HfAl2Ge [I4/mmm], (101) face by PBEsol → work function 4.3 eV
Pd5Au4Sn [P4/m], (121) face by r²SCAN → work function 5.0 eV
Mo2ZnSi2 [P4/mbm], (211) surface by r²SCAN → work function 4.7 eV
Mg2Ta2Mo3N8 [Cmcm], (011) face by r²SCAN → work function 3.9 eV
Sm3Ru2Ge4 [C2/m], (100) face by r²SCAN → work function 2.7 eV
NiGe2 [P4/mbm], (112) face, no spin by r²SCAN → work function 4.7 eV
Ti5V4C6 [C2/m], (101) face by r²SCAN → work function 3.8 eV
Co2FeAl [P4/mmm], (101) face by r²SCAN → work function 4.3 eV